Crystal, Space group, System, Functional, Result
Mg4In5, I4/mmm, -, r2SCAN meta-GGA, mean Bader atomic volume of magnesium 12.7 Å³; mean Bader atomic volume of indium 32.1 Å³
La4CoO8, C2/c, -, r2SCAN+U, compression modulus 114 GPa
CoPt2Se6, C2/m, -, r2SCAN+rVV10, worst-axis resistivity scaling figure of merit ρ0 × λ 70.8 ×10⁻¹⁶ Ω m²
CsUH2Br8, P-1, -, r2SCAN+rVV10, mean atomic volume 31.0 A^3/atom
CsYScI6, C2, -, r2SCAN+rVV10, absolute local spin moment on Sc including SOC 0.53 μB
Ca3RhSn, Fmmm, recoil-free γ-ray resonance absorption by tin-119, r2SCAN meta-GGA, chemical isomer shift of tin relative to SnO2 or CaSnO3 1.95 mm/s; Sn quadrupole splitting -0.49 mm/s; main component Vzz of the EFG tensor at Sn 5.77 ×10²¹ V/m²; EFG asymmetry parameter η at the Sn site 0.36
RhSnF6, P-1, -, r2SCAN meta-GGA, m*h (20° off [01−1]) 2.8 m0; m*h (22° off [110]) 7.0 m0; m*h (9° off [1−1−1]) 13 m0
YCu4In6, I-42m, -, r2SCAN meta-GGA, bare plasma frequency ωpl 4.19 eV; rms Fermi velocity ⟨v_F²⟩^(1/2) 6.91 ×10⁵ m/s; bulk resistivity × electron mean free path 20.9 ×10⁻¹⁶ Ω m²; smallest intraband plasma frequency 3.72 eV; maximum plasma frequency 4.40 eV; ρλ along the most favorable axis 19.1 ×10⁻¹⁶ Ω m²
Mg6MnGa2, Cm, -, r2SCAN meta-GGA, maximum local spin magnetic moment μ_spin within a sphere 3.89 μB
Zr5Zn3In, P63/mcm, -, r2SCAN meta-GGA, worst-axis resistivity scaling figure of merit ρ0 × λ 51.0 ×10⁻¹⁶ Ω m²
LaSc5, Cm, -, r2SCAN meta-GGA, ΔHf 0.07 eV/atom
C8H7IO2Ru, P-1, -, r2SCAN+rVV10, 4d orbital population per Ru atom (occupied states) 6.9; Ru 4d-band center vs. VBM (occupied states) -2.74 eV; 1s orbital population per H atom (occupied states) 0.6; H 1s-band center vs. VBM (occupied states) -5.98 eV; 2p orbital population per C atom (occupied states) 2.7; C 2p-band center vs. VBM (occupied states) -5.39 eV
C13H32Br2N2O2, P1, -, r2SCAN+rVV10 shifted to the HSE06 gap, threshold energy for direct absorption of 1 per micrometer 6.27 eV; calculated offset of the absorption onset above the band gap 0.11 eV; threshold energy for direct absorption of 10 per micrometer 6.65 eV; absorption coefficient at 589 nm from direct transitions 0.00 per μm; ideal solar cell efficiency for a 0.5 μm thick absorber with direct absorption only 0.0 %
AgSO3F, P21, -, r2SCAN meta-GGA, me* 0.54 m0
Sr2YPt4In3, P-4m2, -, r2SCAN meta-GGA, density of states at the Fermi level with spin-orbit coupling 0.53 per eV per atom
LaZn2, P63/mmc, -, r2SCAN meta-GGA, ε2^inter(0.5 eV) 57; ε2^inter(0.75 eV) 64; ε2^inter(1 eV) 51; ε2^inter(1.25 eV) 48; ε2^inter(1.5 eV) 39; ε2^inter(2 eV) 31